According to r2SCAN + Kubo-Greenwood on PBEsol geometries, randomly placed Pt atoms on Al sites in aluminum (Al) (Fm-3m) (N_defects/N_sites = 2.9/100, static ions, directional average) has an electrical resistivity in the T → 0 limit of 7.3 μΩ·cm and a ratio of residual resistivity ρ0 to defect content of 2.5 μΩ cm per % of sites.

At the LDA + Kubo-Greenwood on PBEsol geometries level, randomly placed Zn atoms on Al sites in copper dialuminide (CuAl₂) (I4/mcm) (c = 6.2/100 per lattice site, or 9% relative to Al sites only, static ions, directional average) (remark: may be somewhat high, as the method gives the perfect crystal a resistivity too) shows an electrical resistivity in the T → 0 limit of 3.6 μΩ·cm and a ratio of residual resistivity ρ0 to defect content of 0.58 μΩ cm per % of sites.

According to LDA + Kubo-Greenwood on PBEsol geometries, randomly placed Ti atoms on W sites in tungsten carbide (WC) (P-6m2) (c = 11.8/100 per lattice site, or 24% relative to W sites only, static ions, directional average) has an electrical resistivity in the T → 0 limit of 96.5 μΩ·cm and a ratio of residual resistivity ρ0 to defect content of 8.2 μΩ cm per % of sites.

According to PBEsol + Kubo-Greenwood, a-Ru₃₀W₄₅C₂₅ (melt-quenched, static structure) (remark: the same calculation in r2SCAN missed its lab check on glasses; a learned potential made the glass) has a resistivity at 0 K of 151 μΩ·cm.

At the r2SCAN + Kubo-Greenwood on PBEsol geometries level, randomly placed I atoms on Cu sites in copper (Cu) (Fm-3m) (N_defects/N_sites = 2.9/100, static ions, directional average) shows an electrical resistivity in the T → 0 limit of 22.0 μΩ·cm and a ratio of residual resistivity ρ0 to defect content of 7.6 μΩ cm per % of sites.

According to LDA + Kubo-Greenwood on PBEsol geometries, randomly placed Cl atoms on Si sites in dinickel silicide (Ni₂Si) (Pnma) (c = 6.2/100 per lattice site, or 19% relative to Si sites only, static ions, directional average) (remark: many defects may have changed form on relaxing) has an electrical resistivity in the T → 0 limit of 130 μΩ·cm and a ratio of residual resistivity ρ0 to defect content of 21 μΩ cm per % of sites.

According to LDA + Kubo-Greenwood on PBEsol geometries, randomly placed Br atoms on Ru sites in Ru (P63/mmc) (6.2 per 100 lattice sites, atoms at rest, averaged over directions) has an electrical resistivity in the T → 0 limit of 53.3 μΩ·cm and a ratio of residual resistivity ρ0 to defect content of 8.5 μΩ cm per % of sites.

According to r2SCAN + Kubo-Greenwood on PBEsol geometries, randomly placed Al atoms on Co sites in cobalt aluminide (CoAl) (Pm-3m) (defect concentration 11.8 per 100 sites overall, 24% on the Co sublattice, FM starting configuration, frozen lattice, orientationally averaged, 1/ρ = 1/ρ_↑ + 1/ρ_↓) (remark: spin mixing could raise it; functionals differ widely on it; this functional tends to overestimate metals' moments) has an electrical resistivity in the T → 0 limit of 58.8 μΩ·cm and a ratio of residual resistivity ρ0 to defect content of 5.0 μΩ cm per % of sites.

According to LDA + Kubo-Greenwood on PBEsol geometries, randomly placed Ar atoms on Al sites in NiAl (Pm-3m) (6.1 per 100 lattice sites, or 12% of the Al sites, atoms at rest, averaged over directions) (remark: the lattice partly rebuilt itself on relaxing; a cell changed shape, which a film might not allow) has an electrical resistivity in the T → 0 limit of 70.6 μΩ·cm and a ratio of residual resistivity ρ0 to defect content of 12 μΩ cm per % of sites.

According to PBEsol + Kubo-Greenwood, randomly placed Mo atoms on Ir sites in iridium (Ir) (Fm-3m) (N_defects/N_sites = 5.8/100, static ions, directional average) (remark: spin-orbit coupling, which is left out, would probably raise it) has an electrical resistivity in the T → 0 limit of 10.5 μΩ·cm and a ratio of residual resistivity ρ0 to defect content of 1.8 μΩ cm per % of sites.

According to r2SCAN + Kubo-Greenwood on PBEsol geometries, randomly placed Ar atoms on Mo sites in molybdenum (Mo) (Im-3m) (N_defects/N_sites = 6.0/100, static ions, directional average) has an electrical resistivity in the T → 0 limit of 51.6 μΩ·cm and a ratio of residual resistivity ρ0 to defect content of 8.6 μΩ cm per % of sites.

At the PBEsol + Kubo-Greenwood level, randomly placed Ti atoms on Sc sites in scandium trialuminide (Al₃Sc) (Pm-3m) (c = 5.8/100 per lattice site, or 23% relative to Sc sites only, static ions, directional average) (remark: the extrapolation to zero broadening is over 20% unsure) shows an electrical resistivity in the T → 0 limit of 9.5 μΩ·cm and a ratio of residual resistivity ρ0 to defect content of 1.6 μΩ cm per % of sites.

According to LDA + Kubo-Greenwood on PBEsol geometries, a-Ru₃₆Al₂₄O₄₀ (melt-quenched, static structure) (remark: the same calculation in r2SCAN missed its lab check on glasses; the true value may be far higher, owing to localization; its elements have begun to separate, so it may depend on the cell's size; a learned potential made the glass) has a resistivity at 0 K of 429 μΩ·cm.

At the r2SCAN + Kubo-Greenwood on PBEsol geometries level, randomly placed Cl atoms on Si sites in titanium disilicide (TiSi₂) (Fddd) (c = 6.2/100 per lattice site, or 9% relative to Si sites only, static ions, directional average) shows an electrical resistivity in the T → 0 limit of 108 μΩ·cm and a ratio of residual resistivity ρ0 to defect content of 17 μΩ cm per % of sites.

According to PBEsol + Kubo-Greenwood, randomly placed Mg atoms on Ta sites in tantalum metal (Ta) (Im-3m) (N_defects/N_sites = 6.0/100, static ions, directional average) has an electrical resistivity in the T → 0 limit of 29.8 μΩ·cm and a ratio of residual resistivity ρ0 to defect content of 5.0 μΩ cm per % of sites.

According to LDA + Kubo-Greenwood on PBEsol geometries, randomly placed F atoms on N sites in ditantalum nitride (Ta₂N) (P-3m1) (c = 12.1/100 per lattice site, or 36% relative to N sites only, static ions, directional average) (remark: the lattice partly rebuilt itself on relaxing; a cell changed shape, which a film might not allow) has an electrical resistivity in the T → 0 limit of 171 μΩ·cm and a ratio of residual resistivity ρ0 to defect content of 14 μΩ cm per % of sites.

According to r2SCAN + Kubo-Greenwood on PBEsol geometries, randomly placed F atoms on N sites in TiN (Fm-3m) (2.9 per 100 lattice sites, or 6% of the N sites, atoms at rest, averaged over directions) has an electrical resistivity in the T → 0 limit of 34.3 μΩ·cm and a ratio of residual resistivity ρ0 to defect content of 12 μΩ cm per % of sites.

According to PBEsol + Kubo-Greenwood, randomly placed Mg atoms on Ru sites in ruthenium aluminide (RuAl) (Pm-3m) (c = 6.1/100 per lattice site, or 12% relative to Ru sites only, static ions, directional average) has an electrical resistivity in the T → 0 limit of 57.9 μΩ·cm and a ratio of residual resistivity ρ0 to defect content of 9.4 μΩ cm per % of sites.

According to r2SCAN + Kubo-Greenwood on PBEsol geometries, randomly placed Sb atoms on Si sites in CoSi2 (Fm-3m) (2.9 per 100 lattice sites, or 4% of the Si sites, atoms at rest, averaged over directions) (remark: the extrapolation to zero broadening is over 20% unsure) has an electrical resistivity in the T → 0 limit of 3.3 μΩ·cm and a ratio of residual resistivity ρ0 to defect content of 1.1 μΩ cm per % of sites.

At the PBEsol + Kubo-Greenwood level, randomly placed N atoms on Rh sites in RhSi (Pnma) (6.0 per 100 lattice sites, or 12% of the Rh sites, atoms at rest, averaged over directions) (remark: the true value may be far higher, owing to localization; the host has few or slow carriers, so it may be off severalfold; many defects may have changed form on relaxing) shows an electrical resistivity in the T → 0 limit of 291 μΩ·cm and a ratio of residual resistivity ρ0 to defect content of 48 μΩ cm per % of sites.

According to LDA + Kubo-Greenwood on PBEsol geometries, randomly placed Ru atoms on Rh sites in Rh (Fm-3m) (5.8 per 100 lattice sites, atoms at rest, averaged over directions) (remark: the extrapolation to zero broadening is over 20% unsure) has an electrical resistivity in the T → 0 limit of 2.8 μΩ·cm and a ratio of residual resistivity ρ0 to defect content of 0.49 μΩ cm per % of sites.

At the PBEsol + Kubo-Greenwood level, a-Ru₂₄Ta₃₆C₄₀ (melt-quenched, static structure) (remark: the same calculation in r2SCAN missed its lab check on glasses; some light atoms bonded to each other; one sample is partly crystalline; a learned potential made the glass) shows a resistivity at 0 K of 202 μΩ·cm.

According to LDA + Kubo-Greenwood on PBEsol geometries, randomly placed V vacancies in trivanadium silicide (V₃Si) (Pm-3n) (defect concentration 6.2 per 100 sites overall, 8% on the V sublattice, FM starting configuration, frozen lattice, orientationally averaged, 1/ρ = 1/ρ_↑ + 1/ρ_↓) (remark: spin mixing could raise it) has an electrical resistivity in the T → 0 limit of 104 μΩ·cm and a ratio of residual resistivity ρ0 to defect content of 17 μΩ cm per % of sites.

At the LDA + Kubo-Greenwood on PBEsol geometries level, randomly placed S atoms on N sites in zirconium mononitride (ZrN) (Fm-3m) (c = 12.0/100 per lattice site, or 24% relative to N sites only, static ions, directional average) shows an electrical resistivity in the T → 0 limit of 46.9 μΩ·cm and a ratio of residual resistivity ρ0 to defect content of 3.9 μΩ cm per % of sites.